First-principles data

With PBEsol on HSE06 geometries, we obtain for a substitutional fluorine dopant in cubic diamond (carbon) (charge +2, spin 1/2, about C3v symmetry, nucleus: C with 4 C at 1.53 to 1.57 Å, 2.31 Å from the atom with the most spin, mean of 3 alike) an isotropic ¹³C hyperfine coupling constant of 10.9 MHz, a dipolar ¹³C hyperfine coupling constant T (A∥ = a_iso + 2T) of 2.02 MHz and a net spin within the atom's Voronoi cell of 0.015 electrons. With LDA, we obtain for Gd-doped, O-deficient tetragonal HfO2 (P42/nmc) with Gd on 6.25% of cation sites and compensating vacancies on 1.56% of O sites (film constrained in plane to the (111) net of the polar phase, biaxially strained by -1%, own lowest-energy orientation, alloy modeled by one Hf30Gd2O63 SQS) (remark: the same calculation in r2SCAN+rVV10 missed its lab check; the tetragonal cell is distorted, and is tetragonal only on average) an average clamped static dielectric constant of 31.2, a static κ normal to the film at fixed strain, fourfold axis about 55° off the film normal of 31.4, a minimum principal value of the static relative permittivity tensor at fixed strain of 21.6, a median principal value of the static relative permittivity tensor, constant strain of 34.0 and a maximum principal static dielectric constant, strain-clamped of 38.0.